Calculated properties

diffusion of the Cu self-interstitial along the coincidence interface of Al-terminated θ-CuAl2(001) with Ta-terminated WC-type TaN(0001), matched at 3:15 surface cells, rotated by 15°, TaN strained by 0.1% and -3.7% / DFT-PBEsol (remark: the same calculation in r2SCAN missed its lab check; an idealized interface) / segregation energy from the same defect in bulk CuAl2 (negative if bound) -1.48 eV